Computed values

When Al1 In1 N3 Sc1 [P3m1, No. 156] ((0001) in-plane biaxial strain of +2%) is calculated with GW (G₀W₀@r2SCAN), the calculated direct band gap is 3.364 eV.